Simulation summary

Hf₂Cr₃Mn [R3̄m] / r2SCAN meta-GGA / unit-cell parameter a: 4.962 Å / unit-cell parameter c: 12.15 Å
arsenic monoselenide [Fm3̄m] / rMGGAC / density of electronic states g(E) within roughly 0.4 eV on either side of the Fermi level: 0.540 states/eV per atom
ZrTa₂Pt₂Se₁₀ [P3m1], neutral Cu at an interstitial site, 45-atom cell, from the pure elements / rev-vdW-DF2 (remark: doubtful: it includes the strain energy of another functional's geometry) / defect formation energy: 0.70 eV
FrCdP [P4/nmm], (100) surface, 6.7 Å film / HSEsol+SOC / computed VBM–CBM gap: 0.85 eV
Ti₆GaSn₂ [P31m] / HSE12s / density of electronic states g(E) within roughly 0.4 eV on either side of the Fermi level: 0.647 states/eV per atom
InGa2AlO6 [R-3], neutral O interstitial, 40-atom cell, from the pure elements / MACE-MPA-0+D3(BJ) (machine-learned potential) (remark: doubtful: the cells may differ in a second way, such as a distortion that only some of them made, so their differences needn't come from the stated change) / defect formation energy: 1.33 eV
Ta₄NbC₅ [I4/m], (001) surface, 6.7 Å film / SevenNet-l3i5 (machine-learned potential) / surface energy σ: 1.70 J m⁻²
Nb₂MoVS₈ [P6̄m2], Sb dopant on a S site (site 1 of 4), 12.5% Sb / rVV10 / density of electronic states g(E) within roughly 0.4 eV on either side of the Fermi level: 0.419 states/eV per atom / degree of spin polarisation around EF: -13.34 % / total magnetic moment per cell: 1.065 μ_B / highest spin magnetic moment among all atomic sites: 0.824 μ_B
CaMg₃Bi₃ [R3̄] / HSE06 hybrid DFT / density of electronic states g(E) within roughly 0.4 eV on either side of the Fermi level: 0.440 states/eV per atom
Ti₄NbNi₃Ge₄ [Pm], Cu dopant on a Ni site (3-fold site), 1 in 6 / vdW-DF-cx (remark: doubtful: it includes the strain energy of another functional's geometry) / ΔE_sub: 0.57 eV
Ba₃TaSn₂O₉ [P4/mmm], neutral interstitial Ba, 30-atom cell, from the pure elements / r2SCAN+D3(BJ) / defect formation energy: 10.99 eV
Pb₂Cd₂SSe₃ [P1], neutral missing Cd atom (next to 2 S and 2 Se), 32-atom cell / HSE06 hybrid DFT / computed largest spacing between adjacent energy levels near the Fermi level: 1.166 eV / computed highest occupied to lowest unoccupied eigenvalue gap: 1.166 eV
Hf2MnB2 [P4/mbm] / r2SCAN meta-GGA / lowest Γ-point phonon frequency excluding acoustic modes (imaginary reported as negative): 90.30 1/cm
Ba3SrMg8 [P3m1], La substituting for Ba (next to 3 Ba, 12 Mg and 1 Sr), 1 in 9 / r2SCAN meta-GGA / ΔE_sub: 0.07 eV
Zr2ZnC [Cmcm], (001) surface, 9.1 Å film / PET-OMAD-S (machine-learned potential) / surface energy σ: 1.65 J m⁻²
Cd₂Zn₅HgS₂Te₆ [Amm2] / HSE06 hybrid DFT / computed VBM–CBM gap: 1.52 eV